BaSrAuSb in F-43m; MACE-MPA-0 (machine-learned potential); polycrystalline P-wave velocity: 2.673 km s⁻¹; polycrystalline shear wave velocity: 1.509 km s⁻¹; Debye temperature from elastic constants: 154.2 K
Ta2CrTiMn2 in C2/m; PBEsol; polycrystalline P-wave velocity: 5.383 km s⁻¹; polycrystalline shear wave velocity: 2.622 km s⁻¹; Debye temperature from elastic constants: 365.8 K
Li3CoNi5Ge3 in Imm2; PBEsol; polycrystalline P-wave velocity: 5.259 km s⁻¹; polycrystalline shear wave velocity: 2.311 km s⁻¹; Debye temperature from elastic constants: 350.4 K
Lu4Pd3PtBi4 in P-43m; PBEsol; polycrystalline P-wave velocity: 3.541 km s⁻¹; polycrystalline shear wave velocity: 1.872 km s⁻¹; Debye temperature from elastic constants: 217.3 K
Ta2Nb2Pt in Cm; PBEsol; polycrystalline P-wave velocity: 4.686 km s⁻¹; polycrystalline shear wave velocity: 2.301 km s⁻¹; Debye temperature from elastic constants: 299.8 K
Rb3Cr3TeS5 in Cm; PBEsol; polycrystalline P-wave velocity: 4.603 km s⁻¹; polycrystalline shear wave velocity: 2.610 km s⁻¹; Debye temperature from elastic constants: 307.5 K
ordered LiNi2As0.5P1.5 in Amm2; r²SCAN; polycrystalline P-wave velocity: 5.729 km s⁻¹; polycrystalline shear wave velocity: 2.691 km s⁻¹; Debye temperature from elastic constants: 380.4 K
SnCSi3 in Cm; PBEsol; polycrystalline P-wave velocity: 6.518 km s⁻¹; polycrystalline shear wave velocity: 3.652 km s⁻¹; Debye temperature from elastic constants: 464.2 K
Ba4Tl3InBi2As2 in Cm; PBEsol; polycrystalline P-wave velocity: 2.736 km s⁻¹; polycrystalline shear wave velocity: 1.509 km s⁻¹; Debye temperature from elastic constants: 152.2 K
Pd6CuAu2Zn3 in Cmmm; PBEsol; polycrystalline P-wave velocity: 4.421 km s⁻¹; polycrystalline shear wave velocity: 2.014 km s⁻¹; Debye temperature from elastic constants: 278.5 K
LaLu2Y3Bi6 in C2/m; PBEsol; polycrystalline P-wave velocity: 3.341 km s⁻¹; polycrystalline shear wave velocity: 1.883 km s⁻¹; Debye temperature from elastic constants: 199.2 K
YLaIrZn in F-43m; MACE-MPA-0 (machine-learned potential); polycrystalline P-wave velocity: 3.658 km s⁻¹; polycrystalline shear wave velocity: 1.700 km s⁻¹; Debye temperature from elastic constants: 200.7 K
hafnium disulfide (HfS2) in Fd-3m; PBEsol; polycrystalline P-wave velocity: 3.804 km s⁻¹; polycrystalline shear wave velocity: 2.275 km s⁻¹; Debye temperature from elastic constants: 267.2 K
ZnCuIr4Sn4 in C2/m; PBEsol; polycrystalline P-wave velocity: 4.284 km s⁻¹; polycrystalline shear wave velocity: 2.051 km s⁻¹; Debye temperature from elastic constants: 263.4 K
Ca2HgSi in Fm-3m; LDA; polycrystalline P-wave velocity: 4.216 km s⁻¹; polycrystalline shear wave velocity: 2.473 km s⁻¹; Debye temperature from elastic constants: 286.6 K
ordered Ta0.5Nb1.5GaB in Cm; PBEsol; polycrystalline P-wave velocity: 5.979 km s⁻¹; polycrystalline shear wave velocity: 3.463 km s⁻¹; Debye temperature from elastic constants: 466.1 K